r2SCAN ΔSCF on r2SCAN+rVV10 geometries predicts that a surface Ru atom (bonded to 6 Al and 4 Ru, and to Cl and Al of the adsorbate; 0.1 Å above the adsorbate-free surface's top heavy atom; one of 2 alike) beside intact adsorbed AlCl3 on clean RuAl(110) (coverage 1.00 per nm²) (remark: its lab check passed, but had no case like this; at best metastable, as a reacted form is lower) has an E_B(Ru 3d5/2) − E_B(substrate Ru 3d5/2) of 0.14 eV, a ΔBE_initial(Ru 3d5/2) vs. substrate peak of 0.20 eV and a relaxation contribution to the Ru 3d5/2 chemical shift with respect to the substrate peak of -0.06 eV.